DFT results

compound  system  method  remark  result
bare RuO2(110)  aniline adsorbed, 1.18 nm² cell  transition-state theory on optB88-vdW//r2SCAN+rVV10  not checked against measurements; its electronic state is in doubt; r2SCAN+rVV10's magnetism here may be an artefact  Arrhenius E_a for molecular desorption at 250 °C 2.35 eV; decadic logarithm of the molecular desorption rate constant in s⁻¹ at 150 °C -9.4; decadic logarithm of the molecular desorption rate constant in s⁻¹ at 250 °C -4.0; decadic logarithm of the molecular desorption rate constant in s⁻¹ at 350 °C -0.4; decadic logarithm of the molecular desorption rate constant in s⁻¹ at 450 °C 2.2
decomposition CH2NH* → CH2N* + H* over MnP-structured RhSi (011), Si termination, axes b < a < c  -  RPBE//rev-vdW-DF2  -  energy barrier for the surface reaction from the adsorbed initial state 0.90 eV; E_TS relative to the gas-phase reactant 0.10 eV
gas-phase dissociation SiCl3(NMe2) → SiCl3 + NMe2  -  B2GP-PLYP-D3(BJ)//ωB97X-D3(BJ)  not checked against measurements  bond dissociation energy (BDE) at 0 K 4.16 eV
gas-phase reaction SnI2 → SnI + I  -  CCSD(T)//PBE0-D3(BJ)  spin-orbit coupling is treated only roughly  bond strength as the dissociation enthalpy at T = 298 K 250.0 kJ/mol
bcc W Σ3 (111)[1-10] symmetric tilt grain boundary containing O solute  solute coverage of one atom per 0.70 nm²  RPBE  the same calculation in r2SCAN missed its lab check  solute trapping energy at the most stable trap site relative to an interstitial site in bulk W, negative if trapped -2.97 eV
the gas-phase reaction SnEt4 + H2O → SnEt3(OH) + C2H6  -  r2SCAN-D4//PBE0-D3(BJ)  not checked against measurements  enthalpy of reaction at 298 K -62.3 kJ/mol
F_i in amorphous InGaZnO4  site of a threefold-coordinated fluoride anion at charge -1, F bound to Ga at 1.88 Å and In at 2.49 and 2.56 Å, E_F at the bottom of the conduction band, with respect to ½F2  HSE06 (relaxed in HSE06)  a learned potential made the glass; not checked against measurements; one site in one model  E_form, charge state -1 -2.89 eV
FeF2(CO)⁻ + CO channel of dissociative attachment to FeF2(CO)2 in the gas phase  -  ωB97M-V//ωB97X-D3(BJ)  not checked against measurements; spin-contaminated  thermodynamic threshold energy at 0 K -1.05 eV
bare Ru(0001) surface  reaction HfCp(NMe2)3 → C11H22HfN3* + H* (by C-H scission; HfCp(NMe2)3 = (cyclopentadienyl)tris(dimethylamido)hafnium) at a full inhibitor layer of 1,2,4-triazole (bound by triazole → C2H3N3*; 3.8 per nm²), less one molecule per cell,, 1.57 nm² surface unit cell  optB88-vdW//r2SCAN+rVV10  not checked against measurements  transition-state energy relative to the separated reactants -0.34 eV; activation barrier from the adsorbed state 0.96 eV; TS energy on the inhibited surface relative to that on the uninhibited surface, each at its best site 1.84 eV; ΔE_rxn (separated reactants → adsorbed products) -1.00 eV
missing O atom with Cl added, near the boundary of amorphous SiO2 on amorphous InGaZnO4 (model 2)  3.2 Å deep in a-InGaZnO4, measured from interface 1  HSE06  one site in one model; not checked against measurements  binding energy of Cl relative to a free Cl atom (positive if bound), charge state +1 before and after binding 3.81 eV; E_b(Cl) at E_F = E_C of a-InGaZnO4 (vs. free Cl atom, E_b > 0 means bound) 3.18 eV
the reaction TiBr4(g) + 4 SiH3N(CH3)2(g) → TiSi2(s) + 4 CH3NCH2(g) + 2 SiBr2(g) + 8 H2(g)  -  CCSD(T) with measured sublimation enthalpies and rev-vdW-DF2's formation energy of the solid  -  298 K reaction enthalpy 7.55 eV
pair of neutral Mg and Cu atoms in vacuum  energies in the center-of-mass system, classical scattering by the repulsive branch of the lowest state identified  scalar-relativistic LDA  not checked against measurements  transport cross-section σ_tr at E = 100 eV 2.78 Å²; transport cross-section σ_tr at E = 300 eV 1.66 Å²; transport cross-section σ_tr at E = 1000 eV 0.796 Å²; transport cross-section σ_tr at E = 3000 eV 0.366 Å²
amorphous Ga-Zn oxide (Ga:Zn = 1:2)  O atom (neighbours Ga at 1.79 Å (which has 3 O), Zn at 1.94 Å (4 O), Zn at 1.96 Å (4 O); 3.13 Å from the defect) at an O vacancy (charge +1; the missing O was bonded to 1 Ga and 2 Zn; nearest metals Ga at 1.9 Å, Zn at 2.2 Å, Zn at 2.3 Å, Zn at 3.3 Å and Zn at 3.4 Å)  r2SCAN  a learned potential made the glass; this form is never the stable one in HSE06  s-orbital spin population in the atom's PAW sphere 0.005 electrons; l = 1 projected spin population in the atom's PAW augmentation sphere 0.045 electrons
amorphous multicomponent oxide with In, Ga and Zn cations in a mole ratio of 1:3:6  O atom (bonded to 1 In and 2 Zn; to 1 In and 3 Zn without the defect; 3.48 Å from the defect) at an O vacancy holding two H (charge +2; as one H on metal and a hydroxyl; the missing O was bonded to 1 In, 1 Ga and 2 Zn; nearest metals Ga at 1.9 Å, Zn at 2.0 Å, Zn at 2.2 Å, In at 3.1 Å and Ga at 3.5 Å)  r2SCAN  such values missed their lab check; a learned potential made the glass; the sign means little, as η is near 1  oxygen-17 quadrupolar coupling C_Q -4.72 MHz; EFG asymmetry parameter η 1
freestanding (0001)-oriented film of wurtzite AlN (P63mc, 4 cation layers thick)  bare, faces named by its polarization as cut  r2SCAN on r2SCAN+rVV10 geometries  not checked against measurements; the film left that phase as it relaxed, and what it became depends on the search  slab energy in excess of the bulk crystal divided by the total area of both surfaces 2.302 J m-2; energy relative to bulk wurtzite (P63mc) 598.4 meV per cation; vacuum level offset ΔE_vac (positive polar face minus negative polar face) -0.02 eV
As on In's site in free-standing monolayer InSe  -  r2SCAN+rVV10  such values missed their lab check  E(2+/+) - E_VBM -0.09 eV; E_CBM - E(2+/+) 2.16 eV; defect level ε(+2/+1) with respect to the vacuum level -6.36 eV; E(+/0) - E_VBM 0.54 eV; E_CBM - E(+/0) 1.53 eV; defect level ε(+1/0) with respect to the vacuum level -5.73 eV